PBE+D3(BJ) run on WSSe (space group P-3m1), (0001)-plane biaxial strain: +1% finished: energy relative to the unstrained cell = 2.827 meV/atom, mean in-plane stress, positive in tension = 2.571 GPa